Simulation summary

formula, space group, system, functional, theoretical band gap [eV]
La₄GeAsSe₂, No. 74, "ordered, space group Imma, 62% unlike pairs", vdW-DF-cx, 0.0